Calculated properties

r²SCAN, for the best-conducting or the mean polarisation run on Sc4CI5 (C2/m) finished: Epl of the lowest plasmon mode (best-conducting or average polarization) = 0.61 eV
r²SCAN+rVV10, for the best-conducting or the mean polarisation run on hexagonal Pt2YCaP2 (P-6m2) finished: Epl of the lowest plasmon mode (best-conducting or average polarization) = 17.41 eV
r²SCAN, for the best-conducting or the mean polarisation run on orthorhombic Zn2Hg5Ca (Immm) finished: Epl of the lowest plasmon mode (best-conducting or average polarization) = 8.68 eV
r²SCAN+rVV10, for the best-conducting or the mean polarisation run on trigonal Pd2NiTe6 (P-3m1), wavelength: 633, thickness: 10 finished: Epl of the lowest plasmon mode (best-conducting or average polarization) = 19.89 eV
r²SCAN, for the best-conducting or the mean polarisation run on ZrNiAl (P-62m) finished: Epl of the lowest plasmon mode (best-conducting or average polarization) = 16.43 eV
r²SCAN, for the best-conducting or the mean polarisation run on cubic Tc3ScC (Pm-3m) finished: Epl of the lowest plasmon mode (best-conducting or average polarization) = 11.98 eV
r²SCAN, for the best-conducting or the mean polarisation run on orthorhombic PtSi (Pnma) finished: Epl of the lowest plasmon mode (best-conducting or average polarization) = 20.63 eV
r²SCAN, for the best-conducting or the mean polarisation run on rhombohedral In2TeS (R-3m) finished: Epl of the lowest plasmon mode (best-conducting or average polarization) = 1.71 eV
r²SCAN, for the best-conducting or the mean polarisation run on cubic Zn2PdMg (Fm-3m) finished: Epl of the lowest plasmon mode (best-conducting or average polarization) = 12.98 eV
r²SCAN+rVV10, for the best-conducting or the mean polarisation run on Zn3F7 (Cmmm) finished: Epl of the lowest plasmon mode (best-conducting or average polarization) = 2.63 eV
r²SCAN, for the best-conducting or the mean polarisation run on B2 SnSb finished: Epl of the lowest plasmon mode (best-conducting or average polarization) = 14.84 eV
r²SCAN+rVV10, for the best-conducting or the mean polarisation run on Ta2Se (P4/nmm) (remark: above a zero of ε1 at 0.88 eV that is too damped to count) finished: Epl of the lowest plasmon mode (best-conducting or average polarization) = 22.16 eV